Formula & Space group & Case & Method & Remark & Result \\
\hline
Mg2SSe & Pmmn, no. 59 & (010) surface plane, thickness t = 5.3 Å & SevenNet-0 (machine-learned potential) & - & E_surf 0.2 J/m2 \\
MoPd5 & Cmmm & (010) surface, 17.4 Å film & r2SCAN+SOC & - & electronic density of states near the Fermi level (within about 0.2 eV) 0.845 states/eV per atom \\
RuMn4Nb5 & P4/mmm, no. 123 & (110) surface plane, thickness t = 4.3 Å & HISS & doubtful & E_vac − E_F 4.3 eV \\
SnPd3NiAg & R3m, no. 160 & - & GAM & doubtful: the cell and its end members may not have kept one structure & E_mix (ref. AgNi4Sn and AgPd4Sn, both F-43m) 4.016 meV per atom \\